Simulation summary

Q: What does PBEsol give for Sc2In2AlN5 [R3m] (-2.25% uniaxial strain along [0001])?
A: The hole effective mass (harmonic mean over directions) is 0.626 mₑ, the energy difference ΔE with respect to the unstrained lattice is 6.843 meV per atom and the σ (uniaxial, tension positive) is -8.467 GPa.

Q: What does r2SCAN give for Al2BiLaO6 [I-42m, no. 121] (remark: doubtful)?
A: The hole effective mass (harmonic mean over directions) is 1.260 mₑ.

Task: estimate the rev-vdW-DF2 result for B3P2As [Imm2].
Answer: hole effective mass (harmonic mean over directions) 0.281 mₑ, modulus of rigidity (Hill average) 149.2 GPa, Hill-averaged Young's modulus 336.0 GPa, Hill-averaged Poisson ratio 0.127 and empirically estimated Vickers hardness 22.52 GPa

Task: estimate the PBEsol result for Sc2GeSiO7 [Cm] (+1.6% biaxial strain in the (001) plane, other dimensions held) (remark: doubtful).
Answer: hole effective mass (harmonic mean over directions) 2.849 mₑ

Task: estimate the SCAN result for Al4SbAs3 [P-43m, no. 215] (uniaxially strained by +3% along [001]).
Answer: hole effective mass (harmonic mean over directions) 0.209 mₑ

Task: estimate the LDA result for NaCuS [P4/nmm].
Answer: hole effective mass (harmonic mean over directions) 0.308 mₑ

Q: What does PBE give for SrPbHfTiO6 [Pmmm]?
A: The hole effective mass (harmonic mean over directions) is 0.517 mₑ.

Task: estimate the LDA result for HfCdO3 [Cm, no. 8].
Answer: hole effective mass (harmonic mean over directions) 1.455 mₑ

Q: What does r2SCAN give for MgCsI3 [P63/mmc, no. 194] (using the CsMnI3 cell parameters)?
A: The hole effective mass (harmonic mean over directions) is 0.967 mₑ.

Task: estimate the PBE result for MgBe3O4 [I-42m, no. 121] (remark: doubtful).
Answer: hole effective mass (harmonic mean over directions) 1.102 mₑ

Q: What does PBE give for PbSrGeO4 [P212121, no. 19] (remark: doubtful)?
A: The hole effective mass (harmonic mean over directions) is 1.964 mₑ.

Q: What does PBE give for GeSi2N4 [P21/m]?
A: The hole effective mass (harmonic mean over directions) is 1.150 mₑ.

Task: estimate the PBEsol result for a sheet of Hf2SnS3Se3 (+1.5% biaxial strain in its plane).
Answer: hole effective mass (harmonic mean over directions) 0.237 mₑ

Task: estimate the PBE+SOC result for NaCuCl2 [P3m1] (remark: doubtful).
Answer: hole effective mass (harmonic mean over directions) 1.476 mₑ

Q: What does PBE give for B2AlSb3 [Imm2] (remark: doubtful: the gap is so narrow that the bands may be inverted)?
A: The hole effective mass (harmonic mean over directions) is 0.184 mₑ.

Task: estimate the r2SCAN+D3(BJ) result for a sheet of InGa5Te6 (+1.2% biaxial strain in its plane).
Answer: hole effective mass (harmonic mean over directions) 0.395 mₑ

Task: estimate the LDA result for GeBiSbSe4 [R3m, no. 160].
Answer: hole effective mass (harmonic mean over directions) 0.246 mₑ

Q: What does LDA give for BaSrHfZrO6 [Pmmm] (+1% uniaxial strain along [001], other dimensions held) (remark: doubtful)?
A: The hole effective mass (harmonic mean over directions) is 1.206 mₑ.

Q: What does r2SCAN give for WGeO4 [Pnna, no. 52] ((010) in-plane biaxial strain of +1%) (remark: doubtful)?
A: The hole effective mass (harmonic mean over directions) is 3.332 mₑ.

Task: estimate the WC result for K3Rb2Cl5 [C2/m, no. 12] ((010) in-plane biaxial strain of -1.2%).
Answer: hole effective mass (harmonic mean over directions) 1.259 mₑ, energy difference ΔE with respect to the unstrained lattice 1.146 meV per atom and direction-averaged in-plane stress σip (positive for tension) -0.593 GPa

Task: estimate the r2SCAN+rVV10 result for LaLuAl2O6 [I-42m].
Answer: hole effective mass (harmonic mean over directions) 1.134 mₑ

Q: What does LDA give for Zn3Mg2O5 [Imm2, no. 44] ((001) in-plane biaxial strain of -0.75%) (remark: doubtful)?
A: The hole effective mass (harmonic mean over directions) is 0.783 mₑ.

Task: estimate the PBEsol result for KScZr2O6 [Amm2].
Answer: hole effective mass (harmonic mean over directions) 1.794 mₑ

Q: What does optB88-vdW give for Au4BeO6 [R-3m, no. 166] (remark: doubtful: the gap is so narrow that the bands may be inverted)?
A: The hole effective mass (harmonic mean over directions) is 1.255 mₑ.

Q: What does PBE give for Hf3ZrSe8 [I-42m]?
A: The hole effective mass (harmonic mean over directions) is 0.290 mₑ.

Q: What does PBEsol give for Mg2InAl3O8 [Cm]?
A: The hole effective mass (harmonic mean over directions) is 3.594 mₑ.

Q: What does r2SCAN give for LuLaO3 [P3m1, no. 156]?
A: The hole effective mass (harmonic mean over directions) is 1.230 mₑ, the C11 is 221.7 GPa, the C12 is 152.4 GPa, the C13 is 90.94 GPa and the C33 is 162.1 GPa.

Task: estimate the r2SCAN result for AuScO2 [R-3m].
Answer: hole effective mass (harmonic mean over directions) 0.436 mₑ

Task: estimate the PBE+D3(BJ) result for AuP2SbSe6 [C2, no. 5] (using the AgP2SbSe6 cell parameters).
Answer: hole effective mass (harmonic mean over directions) 0.521 mₑ

Q: What does PBEsol give for Zr2HfSiO8 [R-3m, no. 166] (using the HfZr2TiO8 cell parameters)?
A: The hole effective mass (harmonic mean over directions) is 1.300 mₑ.

Task: estimate the r2SCAN result for NbAlO4 [P-4m2, no. 115].
Answer: hole effective mass (harmonic mean over directions) 1.073 mₑ

Q: What does PBE give for AlGaLi2O4 [P2/m, no. 10] (at 7.5 gigapascals) (remark: doubtful)?
A: The hole effective mass (harmonic mean over directions) is 1.721 mₑ.